First-principles data

bixbyite In2O3 (space group Ia-3), interstitial Pd; DD-RSH-CAM (remark: a lower state may be missing; less sure for a partly filled d or f shell; a charge may not be stable; the host's gap may be too wide; this method missed its lab check); E(3+/4+) - E_VBM 1.19 eV; E_CBM - E(3+/4+) 2.48 eV; E(2+/3+) - E_VBM 1.33 eV; E_CBM - E(2+/3+) 2.34 eV
m-O₂Zr, interstitial H (Hᵢ), spin-polarized, total moment 0 μB at charge state +1 and 1 μB at charge state 0; HISS (remark: one charge is never the lowest (negative U); this method missed its lab check); E(0/+) - E_VBM 5.77 eV; E_CBM - E(0/+) 0.37 eV
bare Ru(0001), (2,4-dimethylpentadienyl)(ethylcyclopentadienyl)ruthenium adsorbed on a full inhibitor layer of trimethoxy(propyl)silane (bound by Si(nPr)(OMe)3 → SiC6H15O3* + ½ H2; 1.9 per nm²), 1.57 nm² cell; transition-state theory on r2SCAN+rVV10 (remark: not checked against measurements; with estimated vibrations); Arrhenius Ea for molecular desorption at 250 °C 0.65 eV; base-10 logarithm of the Arrhenius A factor for non-dissociative desorption in s⁻¹ at 250 °C 18.9; log10 of the rate coefficient for molecular desorption in s⁻¹ at 150 °C 11.2; log10 of the rate coefficient for molecular desorption in s⁻¹ at 250 °C 12.7
Hf(NMe2)4/Al(111), not dissociated, surface concentration 0.91E14 cm-2; r2SCAN+rVV10; shortest Hf-Al bond length between adsorbate and surface 3.12 angstrom; shortest N-Al bond length between adsorbate and surface 1.98 angstrom; maximum change in Hf–N bond length upon adsorption 0.314 angstrom; maximum change in C–N bond length upon adsorption 0.031 angstrom; maximum change in C–H bond length upon adsorption -0.010 angstrom
gaseous OsO2Cl2, name: dichlorodioxoosmium; ωB97M-V//ωB97X-D3(BJ) (remark: not checked against measurements; unsure, as CCSD(T) disagrees); vertical photodetachment energy of the anion 3.28 eV
amorphous mixed oxide of indium, gallium and zinc in the atomic proportions 1:3:6, Ga atom (neighbours O at 1.83, 1.85 and 1.87 Å; nearest metal Zn at 3.01 Å; 1.8 Å from the defect) with the most spin in its sphere at an O vacancy (charge +1; the missing O was bonded to 1 Ga and 3 Zn; nearest metals Zn at 1.8 Å, Ga at 1.8 Å, Zn at 2.4 Å, Zn at 2.7 Å and Zn at 3.3 Å); r2SCAN (remark: a learned potential made the glass; this form is never the stable one in HSE06); local s spin magnetization inside the PAW sphere 0.074 electrons; l = 1 projected spin population in the atom's PAW augmentation sphere 0.096 electrons; d contribution to the atomic spin moment inside the PAW sphere 0.007 electrons
w-AlN, Ge-on-N substitution (Ge_{N}), charge +1, spin 1, about Cs symmetry, nucleus: Al with 4 N at 1.86 to 1.93 Å, 4.71 Å from the atom with the most spin, mean of 2 alike; PBEsol on HSE06 geometries (remark: the sign means little, as η is near 1); ²⁷Al CQ -5.61 MHz
amorphous SiO₂ surface bearing 4.1 OH groups per nm², reaction O-H* + O-GaMe2* → (O)2GaMe* + CH4 (later ligand exchange; following O-H* + GaMe3 → O-GaMe2* + CH4; the grafted Ga is bonded to one O and one OH of the surface), in-plane supercell area 1.45 nm²; ωB97M-V//r2SCAN+rVV10 (remark: not checked against measurements; one patch of a glass that a learned potential made); ΔE_rxn (separated products) -0.05 eV; energy of reaction to the separated products, best of the sites examined -0.17 eV; surface reaction energy excluding product desorption -0.20 eV; ΔE_des of the gaseous product 0.14 eV
aqueous cleavage of the Si-O bond of SiH(OSiH3)2-OSiH3 (a cluster model of hydrogen silsesquioxane) by acid hydrolysis with H3O⁺, explicit solvation by 3 further H2O, 1 mol dm⁻³ etchant, by an associative mechanism; ωB97M-V/C-PCM//B3LYP-D4 (remark: this method missed its lab check; the change with temperature is unreliable; probably too high, as the hydronium must stay beside the bond); log10 of the reaction rate per bond in 1/s from the Eyring equation at 80 °C with 1 M etchant -2.3; log10 of the reaction rate per bond in 1/s from the Eyring equation at 160 °C with 1 M etchant -1.4
clean Mo(110), reaction ZnEt2 → ZnEt* + Et* (ZnEt2 = diethylzinc), in-plane cell area 1.12 nm²; r2SCAN+rVV10 (remark: the saddle may be that of another motion); Bader charge on the reacting Mo atom in the transition state 0.23 e; Bader charge on the reacting Zn atom in the transition state 0.35 e; Bader charge on the reacting C atom in the transition state -0.37 e
h-BN (space group P6₃/mmc), H-Si pair (Hᵢ–Si_{B}), at the measured lattice, charge 0, C3v symmetry, local vibrational mode: the only one, mainly a stretch of Si-H; RPBE; harmonic wavenumber ν̃ 2492 1/cm
LuSi (space group Cmcm), Lu on the Si site (Lu_{Si}); RPBE + dilute-defect thermodynamics (remark: not checked against measurements); effective defect formation energy in the stoichiometric compound at low temperature 4.34 eV
interstitial H atom in the vicinity of the a-Al₂O₃/a-InGa₃Zn₂O₈ interface, 1.4 Å deep in the amorphous InGa₃Zn₂O₈ measured from interface #2, number of bonds: 1 to O for charge +1 e, 2 to Ga for charge -1 e; r2SCAN (remark: one site in one model; one charge is only metastable; the same calculation in HSE06 missed its lab check); trap energy ET − EV for the +1/0 transition, with respect to the a-InGa₃Zn₂O₈ valence band 4.28 eV
clean W(110), dicarbonyl(methylcyclopentadienyl)(nitrosyl)molybdenum adsorbed on a full inhibitor layer of butanethiol (bound by BuSH → C4H9* + S* + ½ H2; 2.7 per nm²), in-plane cell area 1.48 nm²; r2SCAN+rVV10; shortest hydrogen–sulfur distance, from the molecule to an inhibitor 2.69 angstrom; height of the precursor Mo atom above the topmost heavy atom of the undisturbed layer 1.7 angstrom; net Bader charge on the adsorbed molecule -0.02 e
[Ru(C₆H₅N₃)(H₂O)₅]³⁺ dissolved in water, octahedral, doublet, ligand bound by 1 ring N, protonated at ring N; ligand, in any protonation state: benzotriazole; ωB97M-V/SMD//B3LYP-D4 with no outer waters; HOMO energy -9.519 eV; orbital energy of the possibly diffuse LUMO -2.104 eV; ΔE_solv (continuum model) -1725.8 kJ mol⁻¹; magnitude of the dipole moment with the center of mass as origin 9.69 D
B2 MgY; r2SCAN + Boltzmann transport with electron-phonon scattering (remark: this method missed its lab check); electron-phonon resistivity ρe-ph at T = 295 K 30.9 micro-ohm cm; phonon-limited electron mean free path at 295 K, calculated as ρλ divided by the phonon-limited resistivity 3.87 nm
gas-phase EI fragmentation NCO + e⁻ → [CO]⁺ + N + 2e⁻, parent molecule: the neutral radical of the isocyanato ligand; B2GP-PLYP-D3(BJ)//ωB97X-D3(BJ) (remark: not checked against measurements); thermochemical onset at 0 K 16.44 eV
3R-MoS₂ (space group R3m), Sn-on-Mo substitution (Sn_{Mo}), μi = μi(pure element) for every species; r2SCAN+rVV10 with HSE06 band edges (remark: not checked against measurements); formation energy with the Fermi level at midgap 5.03 eV; stable charge state q at midgap EF -1 e
isolated Cu adatom on the clean, Ti-terminated TiN(111) surface, unreacted with the surface; r2SCAN+rVV10 (remark: this method missed its lab check; the slab's magnetism may be an artefact); −E_ads, relative to the free atom (positive for stable adsorption) 3.82 eV
free pair of neutral magnesium and cadmium atoms, state: lowest found, energy reference: free atoms; scalar-relativistic LDA (remark: not checked against measurements); interaction energy ΔE_int at 0.2 Å 10374.1 eV; interaction energy ΔE_int at 0.25 Å 6369.2 eV; interaction energy ΔE_int at 0.3 Å 4195.5 eV; interaction energy ΔE_int at 0.35 Å 2925.8 eV; interaction energy ΔE_int at 0.4 Å 2091.0 eV; interaction energy ΔE_int at 0.45 Å 1505.4 eV
hexagonal wurtzite GaN(0001) slab between the N-terminated (111) surfaces of two HfN electrodes shorted together, single-domain slab with 8 cation planes, HfN in the NaCl structure strained to fit it, atomically abrupt interfaces; r2SCAN+rVV10 (remark: not checked against measurements; an electrode reconstructed; a band edge is near the Fermi level in r2SCAN+rVV10, so carriers may spill into the film); ratio of the out-of-plane polarization in the middle of the film to that of the bulk 101 %
AlH₃Cl* → AlH₃* + Cl* on Al/Rh-terminated RhAl(110); harmonic transition-state theory on optB88-vdW//rev-vdW-DF2 (remark: the same calculation in rev-vdW-DF2 missed its lab check on barriers); log10 of the forward rate coefficient in s⁻¹ at 200 °C 6.9; log10 of the forward rate coefficient in s⁻¹ at 300 °C 8.0; log10 of the forward rate coefficient in s⁻¹ at 400 °C 8.7; lg(k_rev/s⁻¹) at 300 °C, site-normalised, unit coverages 9.8
MoI3 (space group P63/mcm); r2SCAN+rVV10//rev-vdW-DF2 (remark: not checked against measurements; has imaginary modes; open d shells are described poorly without a U); Gf at 200 °C vs. solid Mo and I2 gas at 1 bar (harmonic) -0.382 eV atom⁻¹; Gf at 300 °C vs. solid Mo and I2 gas at 1 bar (harmonic) -0.325 eV atom⁻¹; Gf at 400 °C vs. solid Mo and I2 gas at 1 bar (harmonic) -0.269 eV atom⁻¹
α-Al₂O₃ (space group R3̄c), Zr-on-Al substitution (Zr_{Al}), charge +1, atom: O with 3 Al at 1.85 to 2.01 Å and 1 Zr at 1.98 Å, 2.0 Å from the defect; r2SCAN; QTAIM atomic charge of O in the ground state -1.54 e; change in O Bader charge relative to the perfect crystal 0.13 e
perovskite SrTiO3 with 1 Zn for Sr in 4 formula units, stress-free, space group Pm, pseudocubic axes a ≤ b ≤ c; LDA (remark: not checked against measurements); a 3.783 angstrom; unit-cell edge length b 3.814 angstrom; c lattice parameter 3.915 angstrom; cell volume per formula unit 56.48 Å³; mean octahedron–anion–octahedron bond angle 156.9 degrees; maximum deviation from 90° of the angles between lattice vectors 1.6 degrees
low-density amorphous InGaZnO₄ (5.24 g/cm³), O atom (bonded to 1 In, 1 Ga and 2 Zn; 3.68 Å from the defect) at interstitial H (charge -1; as a hydroxyl; nearest metals Zn at 2.5 Å, Ga at 2.7 Å, In at 2.9 Å, Ga at 3.3 Å and Ga at 3.6 Å); LAK on r2SCAN geometries (remark: such values missed their lab check; a learned potential made the glass; metals trap two of the electrons, and in HSE06 such forms are almost never as stable as charge +1; includes a lasting rearrangement of the glass); ¹⁷O C_Q 2.84 MHz
reaction H₃PO₄ + Sn(OH)₃(OGa(OH)₂(H₂O)) → Sn(OH)₃(OP(O)(OH)₂) + Ga(OH)₃(H₂O) in aqueous solution, un-ionized molecules at 1 M in pure water, without explicit solvation; ωB97M-V/SMD//B3LYP-D4 (remark: checked against only a few measurements); Gibbs free energy change for the reaction at 25 °C -6.1 kJ mol⁻¹; change in electronic energy on reaction 3.6 kJ mol⁻¹
amorphous mixed oxide of indium, gallium and zinc in the atomic proportions 1:3:2, O atom (bonded to 1 In, 1 Ga and 1 Zn at 1.85 to 2.08 Å) (the lower in coupling of 2 such), no defects, quench #4; LAK on r2SCAN geometries (remark: such values missed their lab check; a learned potential made the glass); ¹⁷O C_Q 3.78 MHz
amorphous mixed oxide of indium, gallium and zinc in the atomic proportions 3:1:2, Ga atom (bonded to 4 O; 2.51 Å from the defect) at interstitial H (charge +1; as a hydroxyl; nearest metals Zn at 2.5 Å, Ga at 2.5 Å, In at 2.6 Å, In at 2.8 Å and In at 2.9 Å); LAK on r2SCAN geometries (remark: such values missed their lab check; a learned potential made the glass; the sign means little, as η is near 1); ⁷¹Ga quadrupolar coupling constant C_Q 8.0 MHz
gaseous SnCl2(NMe2), name: dichloro(dimethylamido)tin; binary-encounter-Bethe (BEB) theory on Hartree-Fock orbitals with an ωB97M-V threshold (remark: not checked against measurements; its ionization threshold is unsure); maximum total ionisation cross section by electron impact 17.6 Å²; electron energy at the ionization cross section maximum 68 eV
amorphous mixed oxide of indium, gallium and zinc in the atomic proportions 2:1:3, Zn atom (bonded to 4 O; 3.55 Å from the defect) at an O vacancy holding one H (charge -1; as H on metal; the missing O was bonded to 1 In and 2 Zn; nearest metals Zn at 1.9 Å, Zn at 2.2 Å, In at 2.4 Å, In at 2.8 Å and Zn at 3.1 Å); HSE06 on r2SCAN geometries (remark: such values missed their lab check; a learned potential made the glass; it may ionize in a larger cell; metals trap two of the electrons, and in HSE06 such forms are almost never as stable as charge +1); ⁶⁷Zn quadrupolar coupling constant C_Q 23.3 MHz
free pair of neutral aluminum and tin atoms, lowest-lying state found, classical elastic scattering, repulsive part of the interaction, vs. relative kinetic energy; scalar-relativistic ωB97M-V (remark: not checked against measurements; the basis may hold a barely bound electron too tightly); momentum-transport cross section for collisions at 3000 eV 0.558 Å²